DFT results

- Si dangling bond (backed by two Si and one O) with added H near the interface of La-doped HfO2/SiO2 on Si(001), 0.4 Å into the silicon from its lower (001) interface with SiO$_{2}$ (interface 4): r2SCAN (remark: one site in one model; a lower structure may be missing; the same calculation in HSE06 missed its lab check) binding energy ΔE$_{b}$ at E$_{F}$ − E$_{V}$(Si) = 0 (reference: H interstitial 6.5 Å into the Si, positive for a bound state) 2.35 eV, binding energy E$_{B}$ (reference: H interstitial 6.5 Å into the Si, E$_{F}$ = (E$_{C}$ + E$_{V}$)/2 in Si, positive means bound) 2.73 eV, E$_{b}$ (relative to H_i at 6.5 Å depth in Si, E$_{F}$ = E$_{C}$ of Si, positive if bound) 2.68 eV